## Hg2 Mg1 Te4 Zn1 (P4̄m2, tetragonal)
r2SCAN+rVV10+SOC results
direction-averaged hole mass mh (harmonic mean): 0.110 m_0